{"formula": "WTa2S2Se4", "sg": "Cm", "xc": "r2SCAN", "remark": "doubtful: it includes the strain energy of another functional's geometry", "formation energy per atom [eV per atom]": -0.93}